- TaNb2WO6 [No. 146]: PET-MAD-S 1.6 (machine-learned potential) (remark: doubtful: the cell is unstable against strain in DFT) C44 134.6 GPa, νH 0.339, polycrystalline longitudinal sound velocity 6.041 km/s, transverse elastic wave velocity in the polycrystal 2.978 km/s, ΘD (elastic) 443.0 K
- RbIrF6 [No. 166]: r2SCAN+rVV10 total magnetic moment per atom 0.2 μ_B/atom
- AuSnSb2 [No. 65]: LDA volume 25 A^3/atom
- HfGaSe [P4/nmm]: MACE-MPA-0 (machine-learned potential) K0 99 GPa
- Sr2MgSbAs [No. 36]: PET-OMat-S (machine-learned potential) K0 36 GPa
- SiGe [P3m1]: PET-OMAD-S (machine-learned potential) frequency of the lowest Γ-point optical mode (negative values denote imaginary frequencies) 54.46 cm-1
- RhSbSe [No. 198]: r²SCAN calculated bandgap 0.9 eV
- MoIr2Cu [I4/mmm]: LDA calculated bandgap 0.0 eV
- Zn6S5Se [No. 21]: HSE06 calculated bandgap 3.2 eV
- C40 VSi2 [No. 180], biaxial ε∥ = +1%, (11-20) plane: r²SCAN frequency of the lowest Γ-point optical mode (negative values denote imaginary frequencies) 158.7 cm-1
- CsScS2 [No. 166]: r²SCAN static dielectric constant κ 14
- ScCd2 [No. 191]: r²SCAN basal-plane ρλ 13.67 10⁻¹⁶ Ω m², c-axis resistivity–mean free path product 7.076 10⁻¹⁶ Ω m²
- ZrTe2 [No. 166], biaxial ε∥ = +1%, (0001) plane: BEEF-vdW frequency of the lowest Γ-point optical mode (negative values denote imaginary frequencies) 91.94 cm-1
- Mg2Zn4S5Te [No. 143]: r²SCAN unit cell dimension a 6.881 Å, c-axis lattice parameter 6.426 Å, crystallographic density Dx 3.769 g/cm3, nearest-neighbor distance averaged over all atoms 2.384 Å, avg. distance from S to its 4 NNs 2.383 Å
- GeSc2Te4 [No. 160]: r2SCAN+rVV10 volume 30 A^3/atom
- Hg3Te2F2 [No. 199]: PBEsol ΔHf -0.7 eV atom⁻¹
- Ba3Mg3AsP2H3 [No. 146]: PBEsol K0 42 GPa
- B2 RhAl [No. 221], -2% strain applied along the [110] axis: PBEsol frequency of the lowest Γ-point optical mode (negative values denote imaginary frequencies) 275.8 cm-1
- Mo2WSe6 [No. 8]: GFN1-xTB (tight binding) (remark: doubtful: it relaxed to a cell whose proportions differ from the given one's by over 8%) volume 19 A^3/atom
- Ca3Ga2As4 [No. 15]: r2SCAN+D3(BJ) volume 24 A^3/atom
- WVSiGe3 [No. 38]: LDA density of states within about 0.2 eV of the Fermi energy 0.369 states/eV per atom
- SrCaIr4Ge4 [No. 65]: BLYP ΔHf -0.6 eV atom⁻¹
- YGaAl2N4 [No. 25]: GAM volume 13 A^3/atom
- Li2InCl3 [No. 115], under 4 GPa pressure: r²SCAN (remark: without LO-TO splitting) ω_max(Γ) 489 cm-1